First-principles data

polar orthorhombic (Pca21) Hf0.5Zr0.5O2 with Be on 3.12% of the cation sites and compensating vacancies on 1.56% of the O sites, clamped to the polar phase's (001) plane at 0% biaxial strain, in its own lowest orientation, one quasi-random Zr16Hf15BeO63 cell / r2SCAN+rVV10 / effective coordination number (ECN) of Be 3.0 / mean bond distance of Be to its bonded neighbours 1.564 Å / effective coordination number (ECN) of Hf 6.7 / mean bond distance of Hf to its bonded neighbours 2.127 Å / effective coordination number (ECN) of Zr 6.6 / mean bond distance of Zr to its bonded neighbours 2.142 Å